| Formula | Symmetry | Functional | Result |
|---|---|---|---|
| SrMg2O3 | P42/mnm | r2SCAN | density 3.39 g/cm³; energy above competing phases 172 meV/atom; cohesive energy 5.09 eV/atom |
| Fe4MgO5 | No. 12 | r²SCAN+U | shear modulus 71 GPa; Young's modulus 186 GPa |